- Ba2Pt2Pd2Sb3 (I-4m2): OFR2 formation energy from the elements -0.79 eV atom⁻¹
- NiSi2P3 (Cc): LDA (remark: doubtful: it includes the strain energy of another functional's geometry) formation energy from the elements -0.30 eV atom⁻¹
- Mg2LaTaO6 (C2/m): MACE-MPA-0 (machine-learned potential) formation energy from the elements -3.01 eV atom⁻¹
- B20 RuGe (P213): rev-vdW-DF2 (remark: doubtful: it includes the strain energy of another functional's geometry) formation energy from the elements -0.25 eV atom⁻¹
- ordered BaAu2SnSe0.5S2.5Te (P1): r2SCAN (remark: doubtful: it includes the strain energy of another functional's geometry) formation energy from the elements -0.79 eV atom⁻¹
- WMoRe2Te8 (Imm2): MACE-MPA-0 (machine-learned potential) (remark: doubtful: it includes the strain energy of another functional's geometry) formation energy from the elements 0.02 eV atom⁻¹
- Sr2AuO2I (R-3m): SevenNet-l3i5 (machine-learned potential) formation energy from the elements -1.94 eV atom⁻¹
- MnRu5Sn6 (C2/m): r2SCAN+rVV10 formation energy from the elements -0.11 eV atom⁻¹
- MgMnRh2 (R-3m): MS-B86bl (remark: doubtful: it includes the strain energy of another functional's geometry) formation energy from the elements -0.40 eV atom⁻¹
- TaAgGa2 (P4/mmm): TM formation energy from the elements -0.12 eV atom⁻¹
- Cs2PtSb2 (Cmcm): LDA (remark: doubtful: it includes the strain energy of another functional's geometry) formation energy from the elements -0.48 eV atom⁻¹
- Mg4La2AuAg (Pm): PBEsol formation energy from the elements -0.37 eV atom⁻¹
- HfPdAuAl (F-43m): r2SCAN formation energy from the elements -0.69 eV atom⁻¹
- NbMo2S3Se3 (P3m1): HSE06+D3(BJ) (remark: doubtful: it includes the strain energy of another functional's geometry) formation energy from the elements -0.94 eV atom⁻¹
- C2N2Te4 (P21/c): optB86b-vdW (remark: doubtful: it includes the strain energy of another functional's geometry) formation energy from the elements 0.49 eV atom⁻¹
- beta-magnesium pyrophosphate (C2/m): HSE06 (remark: doubtful: it includes the strain energy of another functional's geometry) formation energy from the elements -2.72 eV atom⁻¹
- Aurivillius-phase barium bismuth tantalate (I4/mmm): r2SCAN formation energy from the elements -2.59 eV atom⁻¹
- Cs2AuP (Cmcm): SevenNet-0 (machine-learned potential) (remark: doubtful: it relaxed to a cell whose proportions differ from the given one's by over 8%) formation energy from the elements -0.50 eV atom⁻¹
- Ir3Ni2GeSi4 (Amm2): r2SCAN formation energy from the elements -0.30 eV atom⁻¹
- MoAl12 (Im-3): HSE06 (remark: doubtful: it includes the strain energy of another functional's geometry) formation energy from the elements -0.14 eV atom⁻¹
- Y3P2 (R-3m): LDA (remark: doubtful: it includes the strain energy of another functional's geometry) formation energy from the elements -1.29 eV atom⁻¹
- Pb4CdS3Se2 (R3m): HSE06 (remark: doubtful: it includes the strain energy of another functional's geometry) formation energy from the elements -0.57 eV atom⁻¹
- SnBe3S3Se (Pmm2): r2SCAN formation energy from the elements -0.77 eV atom⁻¹
- Li8Hg (I4/mmm): AM05 formation energy from the elements -0.14 eV atom⁻¹